When oxygen vacancy (V_O) close to the interface between amorphous HfO2 and amorphous In2O3 (2.0 Å into the a-HfO2 from interface 1) is calculated with r²SCAN (remark: one site in one model; shallow levels aren't counted; a lower structure may be missing), the thermodynamically stable charge state for all Fermi levels in the gap of amorphous In2O3 is 2 e.